Simulation summary

cubic PtPdNi4 (F-43m)
functional: r2SCAN
electronic DOS in a window of about ±0.2 eV centered on the Fermi energy: 1.451 states/eV per atom
spin polarization near the Fermi level: -83.32 %
modulus of rigidity (Hill average): 28.89 GPa
isotropic Young's modulus in the Voigt–Reuss–Hill (VRH) scheme: 82.94 GPa
C11: 287.5 GPa
C12: 177.4 GPa

tetragonal FeAuNi (I4mm)
functional: r2SCAN
electronic DOS in a window of about ±0.2 eV centered on the Fermi energy: 0.820 states/eV per atom
mean Fermi velocity ⟨v_F⟩: 3.461 10⁵ m/s
spin polarization near the Fermi level: -67.05 %
modulus of rigidity (Hill average): 47.54 GPa
isotropic Young's modulus in the Voigt–Reuss–Hill (VRH) scheme: 130.7 GPa
C11: 231.0 GPa

monoclinic NbSi3C3Sn (Pm)
functional: rSCAN
electronic DOS in a window of about ±0.2 eV centered on the Fermi energy: 0.318 states/eV per atom

orthorhombic Nb3TiCN2 (Imm2)
functional: LDA
electronic DOS in a window of about ±0.2 eV centered on the Fermi energy: 0.501 states/eV per atom

orthorhombic SnGe (Pmma), at 2 GPa
functional: r2SCAN
electronic DOS in a window of about ±0.2 eV centered on the Fermi energy: 0.053 states/eV per atom

tetragonal Ti2Cu3Ga (P4/mmm)
functional: LDA
remark: doubtful
electronic DOS in a window of about ±0.2 eV centered on the Fermi energy: 0.939 states/eV per atom

hexagonal LaScNi4In2 (P-6m2), on the lattice of LaYNi4In2
functional: r2SCAN
electronic DOS in a window of about ±0.2 eV centered on the Fermi energy: 0.651 states/eV per atom

tetragonal Ag3NiAl4 (P4/mmm)
functional: LDA
electronic DOS in a window of about ±0.2 eV centered on the Fermi energy: 0.337 states/eV per atom

tetragonal MoCo (P4/mmm)
functional: TPSS
electronic DOS in a window of about ±0.2 eV centered on the Fermi energy: 0.622 states/eV per atom
mean Fermi velocity ⟨v_F⟩: 5.463 10⁵ m/s

tetragonal Ca4Zn (I4/mmm), on the lattice of Sr4Zn
functional: PBEsol
electronic DOS in a window of about ±0.2 eV centered on the Fermi energy: 1.164 states/eV per atom

tetragonal Si5C3Ge2 (I-4m2), +0.8% biaxial strain in the (001) plane
functional: r²SCAN-L
electronic DOS in a window of about ±0.2 eV centered on the Fermi energy: 0.137 states/eV per atom
average in-plane stress (tensile positive): 1.644 GPa

Sc2CH2 (P-3m1)
functional: HSE06+D3(BJ)
electronic DOS in a window of about ±0.2 eV centered on the Fermi energy: 0.083 states/eV per atom
modulus of rigidity (Hill average): 101.0 GPa
isotropic Young's modulus in the Voigt–Reuss–Hill (VRH) scheme: 241.9 GPa
C11: 289.4 GPa
C12: 66.00 GPa
C13: 63.75 GPa